DFT results

We ran HSE06 at r²SCAN's lattice on the N interstitial in c-diindium trioxide (charge state +1, C1 symmetry) and found that its N-O bond distance at the defect site is 1.235 Å.
When the gas-phase reaction Ir(dmap)3 → Ir(dmap)2 + dmap (dmap: 1-dimethylamino-2-propoxo) is calculated with PBE0-D3(BJ) (remark: not checked against measurements; the functionals disagree widely), the bond dissociation energy at 298 K (as an enthalpy) is 201.2 kJ mol⁻¹ and the reaction entropy change at 298 K, 1 bar is 267 J/(mol K).
We ran HSE06 on r²SCAN+rVV10 geometries on Zn+Zr co-substituted rocksalt AlN (cation-site fractions: 8.33% Zn, 8.33% Zr) (zero stress, one Al40Zn4Zr4N48 special quasirandom structure (SQS)) (remark: the same calculation in r2SCAN+rVV10 missed its lab check) and found that its relative energy with respect to the wurtzite phase is 290.3 meV per formula unit.
When a gallium–oxygen divacancy in monoclinic gallium sesquioxide (charge 0, spin 1/2, on the Ga site with 4 O at a mean 1.84 Å and the O site with 3 Ga at a mean 1.91 Å, about Cs symmetry, nucleus: Ga with 4 O at 1.82 to 1.87 Å, 4.29 Å from the atom with the most spin) is calculated with hybrid DFT (HSE06) (remark: the isotropic part lacks core polarization), the gallium-69 hyperfine parameter along the principal axis of weakest coupling is -3.15 MHz, the gallium-69 hyperfine parameter along the principal axis of second-strongest coupling is -4.30 MHz and the largest-magnitude principal value of the ⁶⁹Ga hyperfine tensor is -4.33 MHz.
We ran r²SCAN-D4//ωB97X-D3(BJ) on the gas-phase dissociative electron attachment e⁻ + SiH3(iPr-amd) → SiH2(iPr-amd)⁻ (rearranged) + H (iPr-amd: N,N'-diisopropylacetamidinato) (remark: not checked against measurements) and found that its thermodynamic threshold energy at 0 K is 2.29 eV.
When the gas-phase reaction Sc(iPr)Cl2 → ScCl2 + iPr is calculated with ωB97M-V//PBE0-D3(BJ) (remark: not checked against measurements), the bond dissociation energy at 298 K (as an enthalpy) is 254.7 kJ mol⁻¹, the reaction Gibbs energy, Δ_rG, at T = 298 K and p = 1 bar is 204 kJ mol⁻¹, the reaction Gibbs energy, Δ_rG, at T = 500 K and p = 1 bar is 168 kJ mol⁻¹ and the reaction Gibbs energy, Δ_rG, at T = 700 K and p = 1 bar is 132 kJ mol⁻¹.
We ran RPBE//rev-vdW-DF2 on the reaction Ru(C6H6)(chd)* + O* → Ru(C6H6)* + cyclo[CH(O)CH2CH2CHCHCH]* on Ru(10-15) (chd: 1,3-cyclohexadiene) (remark: this method puts whole depositions too far uphill) and found that its reaction energy with each species adsorbed separately is -0.97 eV.
When a Ga atom (bonded to 4 O; 3.68 Å from the defect) at interstitial H (charge -1; as H on metal; nearest metals Zn at 1.6 Å, Zn at 1.8 Å, Zn at 3.3 Å, Ga at 3.4 Å and Ga at 3.7 Å) in low-density non-crystalline InGaZnO4 (mass density 5.24 g/cm³) is calculated with DFT (r2SCAN) (remark: such values missed their lab check; a learned potential made the glass; usually not the lowest form at this charge), the C_Q (e²qQ/h) of ⁷¹Ga is -10.3 MHz and the quadrupolar asymmetry parameter η_Q is 0.66.
We ran r²SCAN+rVV10 on rescaled rev-vdW-DF2 geometries on Rh_Ni in NiSi(111) (Ni/Si-terminated, site depth 1.7 Å) (shortest axis b, longest axis c) (remark: the same calculation in rev-vdW-DF2 missed its lab check on pure metals) and found that its energy to replace one nickel atom with rhodium, using solid rhodium and ferromagnetic solid nickel as reservoirs is -0.57 eV and its E_seg (vs. equivalent site 4.0 Å deep, negative when this site is preferred) is -0.05 eV.
When an isolated neutral Si–Os atom pair (lowest state found, referenced to the free atoms) is calculated with scalar-relativistic Hartree-Fock (remark: not checked against measurements; lacks spin-orbit coupling, which matters here), the energy relative to the separated atoms at R = 0.9 Å is 191.2 eV, the energy relative to the separated atoms at R = 1 Å is 120.5 eV, the energy relative to the separated atoms at R = 1.1 Å is 76.54 eV, the energy relative to the separated atoms at R = 1.2 Å is 49.19 eV, the energy relative to the separated atoms at R = 1.3 Å is 31.55 eV and the energy relative to the separated atoms at R = 1.4 Å is 19.66 eV.
We ran a collision-limit estimate on CCSD(T)//PBE0-D3(BJ) with Lindemann falloff on the gas-phase reaction CH3NCHC(CH2)OH → CH2NCHC(CH2)OH + H (remark: not checked against measurements) and found that its log10 of the upper-bound rate coefficient in s⁻¹ (300 °C, 100 Pa N2 buffer gas) is -15.7.
We ran HSE06 on r²SCAN geometries on an O atom (bonded to 1 In and 2 Ga; 3.51 Å from the defect) at an O vacancy holding one H (charge -1; as H on metal; the missing O was bonded to 1 In and 2 Ga; nearest metals Ga at 1.9 Å, In at 2.5 Å, Ga at 2.7 Å, In at 3.0 Å and In at 3.6 Å) in amorphous indium gallium zinc oxide with an atomic ratio of In:Ga:Zn = 1:2:1 (remark: such values missed their lab check; a learned potential made the glass; metals trap two of the electrons, and in HSE06 such forms are almost never as stable as charge +1; includes a lasting rearrangement of the glass) and found that its nuclear quadrupole coupling constant C_Q of ¹⁷O is 5.90 MHz.
We ran DFT (r2SCAN) on C on Si's site next to O on C's site in 3C-SiC in F-43m (in its lowest form at each charge) (remark: not checked against measurements) and found that its relaxation volume ΔV_rel of the +2 charge state, Fermi energy at the valence band edge is -8.5 Å^3, its V_rel (q = +2, E_F = CBM) is -9.4 Å^3, its biaxial strain coefficient of the formation energy ((001) plane, tensile strain positive) in charge state +2, Fermi energy at the valence-band maximum is 163 meV/%, its dE_f/dε for uniaxial stress ∥ [110] (ε > 0 in tension, q = +2, E_F = E_VBM, min. over orientations) is 8 meV/% and its maximum strain derivative of the defect formation energy over orientations, uniaxial tension along [110], charge state +2, Fermi level at the VBM is 165 meV/%.
When Ta4AlC3 in #194 (crystal structure from r2SCAN) is calculated with r²SCAN + Boltzmann transport with a constant mean free path (remark: not checked against measurements), the transverse Lorentz-force magnetoresistance Δρ/ρ (mean over three axes, B × MFP = 100 T nm) is 2.3 %, the transverse Lorentz-force magnetoresistance Δρ/ρ (mean over three axes, B × MFP = 1000 T nm) is 50 %, the longitudinal orbital MR (three-axis average, field × mean free path = 100 T nm) is 1.1 % and the longitudinal orbital MR (three-axis average, field × mean free path = 1000 T nm) is 17 %.
We ran r²SCAN + a Boltzmann size-effect model on Os2Al3 in #139 ((100)-oriented single crystal, current direction [010], completely diffuse boundary scattering at the surfaces) (remark: not checked against measurements; its bulk resistivity comes from a calculation that missed its lab check) and found that its resistivity at 295 K for a film thickness of 5 nm is 18.8 μΩ-cm, its resistivity at 295 K for a film thickness of 10 nm is 14.6 μΩ-cm and its resistivity at 295 K for a film thickness of 20 nm is 12.2 μΩ-cm.
When O in place of one Al atom in the top plane of the Al-terminated Al3Ti(110) surface (O relaxes off the site) is calculated with BEEF-vdW on rescaled rev-vdW-DF2 geometries (remark: the same calculation in rev-vdW-DF2 missed its lab check on pure metals), the energy to replace one aluminum atom with oxygen, using gaseous H2O minus H2 as the source and solid aluminum as the sink is -0.41 eV and the E_seg (vs. equivalent site 5.4 Å deep, negative when this site is preferred) is -2.15 eV.
We ran ωB97M-V//r²SCAN+rVV10 on iPrOH adsorbed on bare AlN(10-10) (coverage 1.08 per nm², reacted: split into C3H7O (on Al) and H (on N), 1 O-H bond opened) (remark: not checked against measurements; other products may be lower) and found that its energy change on reactive adsorption of the gas-phase molecule (negative if exothermic) is -3.34 eV.
When La-doped m-Hf0.5Zr0.5O2 (space group P21/c), 6.25 cat.% La, with 1.56% compensating and 3.12% uncompensated vacancies on the O sites (zero stress, one Hf15Zr15La2O61 special quasirandom structure (SQS)) is calculated with DFT (LDA) (remark: not checked against measurements; the gap is narrow, which makes responses unsure), the mean strain-clamped static permittivity, electronic plus ionic is 20.8, the mean electronic dielectric constant is 6.51, the smallest principal value of ε_r^S (static) is 16.7, the second-largest principal static permittivity at constant strain is 21.1 and the largest eigenvalue of the static dielectric tensor at fixed strain is 24.5.
When an O atom (bonded to 1 In, 1 Ga and 1 Zn; 2.11 Å from the defect) at interstitial H (charge -1; as a hydroxyl; nearest metals Zn at 2.4 Å, Zn at 2.5 Å, In at 2.8 Å, In at 2.9 Å and In at 2.9 Å) in amorphous In-Ga-Zn oxide (In:Ga:Zn = 2:2:1) is calculated with HSE06 on r²SCAN geometries (remark: such values missed their lab check; a learned potential made the glass; metals trap two of the electrons, and in HSE06 such forms are almost never as stable as charge +1; includes a lasting rearrangement of the glass), the nuclear quadrupole coupling constant C_Q of ¹⁷O is 5.30 MHz.
When H interstitial in amorphous Ga-Zn-O (Ga:Zn = 2:1) (realization no. 4 of the 168-atom cell, electron chemical potential at the CBM, atomic reference ½H2) is calculated with DD-PBE0 (remark: a learned potential made the glass; not checked against measurements; includes a lasting rearrangement of the glass), the lowest formation energy over all sites for a hydroxyl next to two trapped electrons at charge -1 is -0.49 eV.
We ran LAK on r²SCAN geometries on a Ga atom (bonded to 4 O; 3.04 Å from the defect) at interstitial H (charge -1; as a hydroxyl; nearest metals Zn at 2.5 Å, In at 2.5 Å, Zn at 2.6 Å, Zn at 2.6 Å and In at 2.7 Å) in amorphous indium gallium zinc oxide with an atomic ratio of In:Ga:Zn = 1:1:4 (remark: such values missed their lab check; a learned potential made the glass; it may ionize in a larger cell; metals trap two of the electrons, and in HSE06 such forms are almost never as stable as charge +1; includes a lasting rearrangement of the glass) and found that its C_Q (e²qQ/h) of ⁷¹Ga is 13.6 MHz.
When vacancy-assisted Zn migration in pentatitanium trisilicide in #193 (replacing titanium, with a titanium-site vacancy as its partner) is calculated with optB86b-vdW on r²SCAN geometries (remark: not checked against measurements; activation energies built on it missed their lab check), the energy barrier for migration parallel to [001] is 2.52 eV and the upper-bound activation energy for migration in three dimensions is 2.80 eV.
When gaseous TaO(OH)⁻ (doublet, anion of: hydroxooxotantalum) is calculated with ωB97X-D3(BJ), the net Hirshfeld charge on the Ta atom is -0.19 e, the Hirshfeld charge of the lone O atom attached to the central Ta atom is -0.53 e, the Hirshfeld partial charge of the OH fragment is -0.28 e, the Hirshfeld spin population on the Ta atom is 0.99, the Hirshfeld spin population ρ_spin of the single-atom O substituent on the central Ta is -0.01 and the Hirshfeld spin on the coordinated OH group is 0.01.
When the dissociative attachment process e + RhCl2(NH2) → Cl⁻ + RhCl(NH2) in the gas phase is calculated with B2GP-PLYP-D3(BJ)//ωB97X-D3(BJ) (remark: not checked against measurements; a ground state's spin is unsure), the thermodynamic threshold energy at 0 K is -0.50 eV.